Computed values

Within LDA, a (1 1 0)-oriented surface of cubic Li<sub>2</sub>AgGe (space group Fm-3m) (4.4 Å film) is found to have a DOS within ~0.2 eV of E<sub>F</sub> of 0.458 states/eV per atom. A Sn-for-Al substitution (Sn<sub>Al</sub>) in trigonal ordered Ga<sub>0.5</sub>Al<sub>0.5</sub>As (space group P3m1) (under -0.8% of biaxial strain in the (0001) plane, 1 in 9) was studied in LDA, where its calculated largest spacing between adjacent energy levels near the Fermi level equals 0.569 eV and its calculated energy gap between occupied and unoccupied states equals 0.000 eV. trigonal In<sub>3</sub>PAsSb (space group P3m1) was studied in PBEsol (remark: doubtful), where its Hill-averaged shear modulus G<sub>H</sub> equals 21.43 GPa, its Young's modulus (Voigt–Reuss–Hill average) equals 56.60 GPa, its single-crystal elastic constant C11 equals 82.34 GPa, its single-crystal elastic constant C12 equals 43.02 GPa, its single-crystal elastic constant C13 equals 30.63 GPa and its single-crystal elastic constant C33 equals 100.4 GPa. A S-for-N substitution (S<sub>N</sub>) in hexagonal TaNbVN<sub>3</sub> (space group P-6) (5.56% S) was studied in PBEsol, where its lattice constant a equals 5.126 angstrom, its lattice constant c equals 2.829 angstrom, its doped-site bond distance d<sub>avg</sub>, averaged over the 5 nearest neighbours equals 2.279 angstrom and its change in cell volume per atom equals 2.844 %.